Computed values

Task: estimate the HSE06 result for Ba2Sr2AsSbBr2 (P2/m).
Answer: atomic volume 38.6 Å³ per atom

Task: estimate the SCAN result for ZrPtGe (P63mc) (remark: doubtful: it includes the strain energy of another functional's geometry).
Answer: energy per atom referenced to the F-43m structure 88.07 meV/atom

Task: estimate the PBEsol result for ordered Sc0.25Ga0.25Al0.5N (Cmmm) (under uniaxial strain of +1.5% in the [100] direction, other dimensions fixed).
Answer: theoretical Eg^dir 2.201 eV

Task: estimate the SevenNet-0 (machine-learned potential) result for TiMoZn4 (F-43m) (remark: without LO-TO splitting).
Answer: highest optical phonon frequency at Γ 321 cm⁻¹

Task: estimate the r2SCAN+D3(BJ) result for BaAlGaB2O7 (R3).
Answer: CBM effective mass 0.55 m₀

Task: estimate the HSE06 result for CuAgB2S4 (I-4).
Answer: theoretical Eg^dir 3.053 eV

Q: What does PBEsol give for Nb2B (R-3m)?
A: The theoretical bandgap energy is 0.00 eV.

Q: What does PBEsol give for Y2Mn2IrRuGe4 (C222)?
A: The total magnetic moment per atom is 0.57 Bohr magnetons per atom.